[r2SCAN meta-GGA] Ta4WMo5 intermetallic (P4/mmm, no. 123), (110)-oriented surface, 4.5 Å film: mean density of states in a window of roughly ±0.2 eV centred on EF = 1.238 states/eV per atom
[DFT (PBEsol)] francium sodium hydride (FrNaH2) (P4/nmm, no. 129): ΔHf = -0.17 eV atom⁻¹
[HSE06 hybrid DFT] CsNaPo (P4/nmm): calculated energy gap = 2.05 eV
[r2SCAN meta-GGA] A15 trimolybdenum silicide (Pm-3n, no. 223), copper on the silicon site (CuSi), 1 in 8 (remark: doubtful): substitution energy E_sub = 1.42 eV
[r2SCAN meta-GGA] CaGaAlS4 (C2/c), Co substituting for Ga, 1 in 6: unit-cell edge length a = 7.528 angstrom, lattice constant b = 11.30 angstrom, c = 7.482 angstrom, average of the 4 shortest interatomic distances from the doping site = 2.257 angstrom, relative change in volume per atom = -0.213 %
[SG4] TeSe2, neutral vacancy on the selenium sublattice (VSe) in a sheet, 36-atom cell, Se-rich (remark: doubtful: it includes the strain energy of another functional's geometry): defect formation enthalpy ΔHf = 1.12 eV
[r2SCAN meta-GGA] Mn2Ga5 intermetallic (P4/mbm, no. 127), chromium on the manganese site (CrMn), 1 in 12: unit-cell edge length a = 8.791 angstrom, c = 2.691 angstrom, average of the 12 shortest interatomic distances from the doping site = 2.664 angstrom, relative change in volume per atom = -0.196 %
[r2SCAN meta-GGA] titanium niobium germanide (Ti3NbGe8) (C222, no. 21): mean density of states in a window of roughly ±0.4 eV centred on EF = 0.307 states/eV per atom
[HSE06 hybrid DFT] Al3PAsSb (C222_1, no. 20), gallium on the aluminum site (GaAl) (next to 2 P and 2 Sb), 1 in 12: calculated widest gap in the density of states around EF = 1.848 eV, calculated electronic gap between occupied and empty levels = 1.848 eV
[MACE-MPA-0 (machine-learned potential)] ZrIrPdAl intermetallic (F-43m, no. 216), neutral vacancy on the aluminum sublattice (VAl), 32-atom cell, from the pure elements: defect formation enthalpy ΔHf = 2.33 eV
[HSE06 hybrid DFT] Y2HfN3 (I4/mmm), neutral N vacancy (next to 4 Hf and 2 Y), 30-atom cell, from the pure elements (remark: doubtful: it includes the strain energy of another functional's geometry): defect formation enthalpy ΔHf = 3.62 eV
[r2SCAN+rVV10] cadmium mercury zinc sulfide (CdHgZn2S4) (Pm, no. 6), copper on the cadmium site (CuCd), 1 in 4: total spin magnetic moment of the cell = 0.993 μ_B, largest single-site spin moment (m_max) = 0.364 μ_B
[rev-vdW-DF2] La5CSe4 (I4, no. 79), tellurium on the selenium site (TeSe), 1 in 12 (remark: doubtful: it includes the strain energy of another functional's geometry): substitution energy E_sub = 1.14 eV
[DFT-LDA] indium gallium phosphide (InGa2P3) (P2, no. 3), neutral vacancy on the phosphorus sublattice (VP) (next to 3 Ga and 1 In), 24-atom cell, from the pure elements (remark: doubtful: it includes the strain energy of another functional's geometry): defect formation enthalpy ΔHf = 2.83 eV
[HSE06+D3(BJ)] InTe (indium monotelluride) (C2/m, no. 12), neutral vacancy on the indium sublattice (VIn) (site 1 of 3), 36-atom cell, In-rich (remark: doubtful: it includes the strain energy of another functional's geometry): defect formation enthalpy ΔHf = 2.92 eV
[BLYP] zirconium titanium chromium nitride (Zr2Ti2CrN5) (I4/mmm, no. 139), (110)-oriented surface, 6.6 Å film (remark: doubtful: it includes the strain energy of another functional's geometry): surface energy γ = 0.87 J m-2
[MACE-MPA-0 (machine-learned potential)] AgMnBr3 (C2/m), (110) surface, 11.5 Å film: surface energy γ = 0.07 J m-2
[N12] FePd8CuNi intermetallic (Cm, no. 8) (remark: doubtful: it includes the strain energy of another functional's geometry): energy relative to the composition-weighted average of FePd8Cu2 and FePd8Ni2 in their C2/m forms = 3.112 meV per atom
[DFT-LDA] hafnium niobium platinum sulfide (HfNbPtS6) (P3m1, no. 156), neutral platinum antisite on the sulfur site (PtS) (site 6 of 6), 36-atom cell: mean density of states in a window of roughly ±0.4 eV centred on EF = 0.304 states/eV per atom
[MACE-MPA-0 (machine-learned potential)] strontium platinum iodide (Sr2PtI) (P2_1/m, no. 11): arithmetic mean of the Voigt and Reuss shear moduli = 12.57 GPa, E_VRH = 32.61 GPa, Poisson's ratio (Voigt–Reuss–Hill average) = 0.297, longitudinal sound velocity vl (polycrystalline) = 2.665 km/s, vt (polycrystal) = 1.432 km/s, elastic Debye temperature θD = 147.4 K
[DFT-LDA] CrSeI (P2_1/m, no. 11): magnetization M = 1.00 μB per atom
[DFT (PBEsol)] Ce4S5O3 (P-43m, no. 215): mean atomic volume = 19.2 A^3/atom
[WC] TiMo2Al intermetallic (F-43m, no. 216), (110)-oriented surface, 11.0 Å film: work function = 4.55 eV
[MVS] BaMgAu2Zn intermetallic, (100)-oriented slab, about 9 Å thick: work function = 3.34 eV